Calculated properties

[PET-MAD-S 1.6 (machine-learned potential)] Sr2In2AlPb (space group P3m1), +3.6% uniaxial strain along [1-100], other dimensions held (remark: doubtful: it relaxed to a cell whose proportions differ from the given one's by over 8%): E_strained − E_unstrained = 8.603 meV per atom, σ (uniaxial, tension positive) = 2.362 GPa
[DFT (LDA)] Mg2SnTiO6 (space group Pmm2, no. 25): volume = 12.5 Å³ per atom
[PET-MAD-S 1.6 (machine-learned potential)] Zr2Ta (space group P3m1, no. 156) (remark: without LO-TO splitting): maximum zone-center phonon frequency (no LO-TO splitting) = 185 cm-1
[DFT-PBEsol] SrPt2As2 (space group P4/nmm), +3% biaxial strain in the (001) plane, other dimensions held: density of states within about 0.2 eV of the Fermi energy = 0.620 states/eV per atom, avg. in-plane stress (+ = tension) = 5.933 GPa
[DFT-PBE] RuCoNiSi6 (space group P3m1), -0.75% biaxial strain in the (0001) plane: density of states within about 0.2 eV of the Fermi energy = 0.386 states/eV per atom, E_strained − E_unstrained = 1.035 meV per atom, avg. in-plane stress (+ = tension) = -1.565 GPa
[DFT-r2SCAN] Na3SbSeS3 (space group R3m, no. 160), -0.75% biaxial strain parallel to (0001) (remark: doubtful): out-of-plane strain normal to (0001) = 0.636 %
[SevenNet-0 (machine-learned potential)] LaHgAl3 (space group I4mm): formation energy from the elements = -0.41 eV atom⁻¹
[GFN1-xTB (tight binding)] CuPt-ordered InGaP2 (space group R3m, no. 160), +1% biaxial strain parallel to (0001): volume = 24.4 Å³ per atom